H2 on Ru(0001) with 1.9 hfac nm⁻² preadsorbed, 1.59 nm² cell, hfac: hexafluoroacetylacetonate by rev-vdW-DF2 -> Bader charge on the adsorbate (net) 0.02 e, work-function difference between the surface with and without the adsorbate -0.05 eV, highest-frequency harmonic mode of the adsorbate 2577 cm^-1
Zn4SeS3 (P-43m, no. 215), Ir_Zn, atomically ordered alloy by r2SCAN (remark: the spin is unsure) -> no. of unpaired electrons for defect charge +2 1, no. of unpaired electrons for defect charge 0 3, no. of unpaired electrons for defect charge -1 2, no. of unpaired electrons for defect charge -2 1, local magnetic moment on the Ir atom in charge state +2, within its PAW sphere 0.50 μB, local magnetic moment on the Ir atom in charge state 0, within its PAW sphere 1.78 μB
ferroelectric orthorhombic HfO2, C_O-C_O associate, charge state 0, 4-fold coordinated O site, C1 symmetry by PBEsol at r2SCAN's lattice -> bond length r(C–C) in the defect center 1.379 Å
Co (P63/mmc, no. 194), cleavage fracture on a (0001) plane decorated with Ta_Co substitutional defects, 1 Ta per 4 primitive in-plane unit cells (planar density 4.78 × 10¹⁴ cm⁻²), electrically neutral cell, fracture plane between layers initially 1.98 Å apart by PBEsol (remark: this method missed its lab check) -> change in relaxed work of separation per Ta atom (bulk-to-surface segregation energy, negative if embrittling) -0.04 eV, relative change in relaxed W_sep vs. the pure crystal -0.6 %
β-Si3N4, Os_Si, charge +1, spin 1/2, about Cs symmetry, nucleus: Si with 4 N at 1.71 to 1.75 Å, 3.06 Å from the atom with the most spin, mean of 2 alike by HSE06 (remark: the isotropic part lacks core polarization) -> weakest principal silicon-29 hyperfine coupling 3.81 MHz, ²⁹Si principal hyperfine coupling constant (intermediate in magnitude) 4.98 MHz, ²⁹Si principal hyperfine coupling constant of largest magnitude 5.44 MHz
4H-SiC, Sc_Si-H_i associate, 4H polytype, charge 0, on the Si site with 4 C at 1.88 to 1.89 Å, atom: Sc with 4 C at 2.10 to 2.16 Å, part of the defect by r2SCAN -> ground-state partial charge on scandium from Bader analysis 1.73 e
short-circuited TiC(001)/PbZr0.5Ti0.5O3(001)/TiC(001) heterostructure with PbZr0.5Ti0.5O3 in the tetragonal P4mm phase, 16 cation planes thick, ending in (Zr,Ti)O2 below and PbO above, ordered alloy, rock-salt TiC strained to fit the film, abrupt single-domain model, polarized away from the top interface by r2SCAN+rVV10 (remark: not checked against measurements; the electrode is strained by up to 7.7%) -> εzz at the film center (relative to bulk at the same in-plane lattice) -1.1 %
CCCHO adsorbed on Rh(100) by rev-vdW-DF2 (remark: this method missed its lab check) -> energy of formation from CH4(g), H2O(g) and H2(g) 3.53 eV
magnesium oxide (MgO), Hg_Mg, charge +1, spin 1/2, about D4h symmetry, nucleus: Mg with 6 O at 2.06 to 2.14 Å, 3.03 Å from the atom with the most spin, mean of 4 alike by HSE06 -> e²qQ/h for ²⁵Mg 1.89 MHz, nuclear quadrupole coupling asymmetry η 0.67, Voronoi atomic spin population ρ -0.004 electrons, p-projected spin magnetization within the atom's PAW sphere -0.001 electrons
Si0.5Ge0.5(100)-(2×1) with one H on each dimer atom, then O added at 19.6 per nm², recoil ejection of H from the surface, H coordinated to 1 O of the surface, topmost atom 0.63 Å higher, H kicked straight out along the normal, lateral cell area 1.22 nm², 0 K by HSE06 on r2SCAN geometries (remark: not checked against measurements) -> energy required to fully detach neutral H without re-optimisation of any atomic positions 5.39 eV
otherwise H-covered InN(0001)-2×2 with N adatoms, reaction SiH3* + H* → SiH4(g) (recombinative desorption) at an adatom and the nearest rest atom (N-SiH3 and In-H), 1.30 nm² cell by HSE06-D3(BJ)//r2SCAN+rVV10 (remark: r2SCAN+rVV10 missed its lab check on barriers; a structure isn't fully relaxed; the reference surface relaxed to a lower form) -> energetic span δE, max(Ej − Ei) with state j after state i, desorption included 3.48 eV
S diffusion along the Rh(111)/N-terminated TiN(111) coincidence interface, coincidence-site match of 16:13 surface cells, θ = 13.9°, TiN strain -0.4%, -0.4% by PBEsol (remark: the same calculation in r2SCAN missed its lab check; an idealized interface) -> Q along [-101] (formation + migration) 1.50 eV, Q along [1-21] (formation + migration) 1.50 eV, activation energy in the easiest direction minus the bulk value -1.00 eV, Qgb,min − Q_bulk + E_seg -2.02 eV
gaseous Ni((CH3)3CNH)Cp by ωB97M-V//ωB97X-D3(BJ) (remark: the singlet is spin-contaminated, so the true gap may be twice this) -> singlet–triplet energy difference (singlet minus triplet) 39.6 kJ/mol
bare wurtzite ZnO(10-10) surface, surface Zn atom (bonded to 3 O, and to Cl of the adsorbate; 0.1 Å below the adsorbate-free surface's top heavy atom; one of 2 alike) beside intact adsorbed HfCl4, adsorbate coverage of 0.75 per nm² by r2SCAN+rVV10 -> d_min(Zn–O) 1.90 Å, distance from Zn to its farthest bonded O neighbor 2.07 Å, Zn–Cl bond length to the adsorbate 2.34 Å
perovskite (CaTiO3)_8 cell with Zn occupying 1 and Nb occupying 2 of the Ti positions, lowest-energy config. found, stress = 0, SG P1, pseudocubic a ≤ b ≤ c by PBEsol on r2SCAN+rVV10 geometries (remark: not checked against measurements) -> mean Born effective charge Z*aa of Zn 2.87 e, mean Born effective charge Z*bb of Zn 2.89 e, mean Z*cc(Zn) 2.95 e, mean Born effective charge Z*aa of Nb 7.02 e, mean Born effective charge Z*bb of Nb 7.09 e, mean Z*cc(Nb) 7.87 e
clean Cu(100), recoil ejection of Cu from the surface, θ = 50° from the outward normal, φ random over open azimuths, highest atom Cu with 8 Cu-Cu surface bonds, ER = 8.799 eV, 1.01 nm² cell, T = 0 K, one trajectory by r2SCAN molecular dynamics (remark: may be off, as the trajectory didn't conserve energy well) -> atomic-sphere-projected spin magnetic moment of the copper at 128.06 fs into the trajectory 0.00 μB, atomic-sphere-projected spin magnetic moment of the copper at 164.03 fs into the trajectory 0.26 μB